Computed values

compound & symmetry & functional & result \\
\hline
Cs5Ce2F12 & C2/m & r²SCAN+U & on-site magnetic moment m_Ce 0.49 μ_B \\
Cs2IrTe3O12 & C2/m & DFT (r2SCAN) & on-site magnetic moment m_Ir 0.46 μ_B \\
TiSnS2 & P63/mmc & DFT (r2SCAN) & on-site magnetic moment m_Ti 0.54 μ_B \\
Fr2CeCuCl6 & Fm-3m & r²SCAN+U & on-site magnetic moment m_Ce 1.00 μ_B \\
Fe2Pt9Au & P4/mmm & DFT (r2SCAN) & on-site magnetic moment m_Fe 3.56 μ_B \\
CePu3P4 & Cmmm & DFT (r2SCAN) & on-site magnetic moment m_Ce 0.75 μ_B \\
Ba6Au3Ge & P2_1/m & DFT (r2SCAN) & on-site magnetic moment m_Ge 0.03 μ_B \\
Y5ScAl4 & P4/mmm & DFT (r2SCAN) & on-site magnetic moment m_Sc 0.85 μ_B \\
Y2Ni15Ru2 & R-3m & DFT (r2SCAN) & on-site magnetic moment m_Y -0.08 μ_B; on-site magnetic moment m_Ru 1.01 μ_B \\
RhIrAsO6 & P-31c & DFT (r2SCAN) & on-site magnetic moment m_Rh 0.08 μ_B; on-site magnetic moment m_Ir 0.34 μ_B; on-site magnetic moment m_O 0.06 μ_B \\
Rb3MnH8 & P6_3mc & DFT (r2SCAN) & on-site magnetic moment m_Mn 1.59 μ_B \\
BaEuI2F2 & P4mm & r²SCAN+rVV10 & on-site magnetic moment m_Eu 6.80 μ_B \\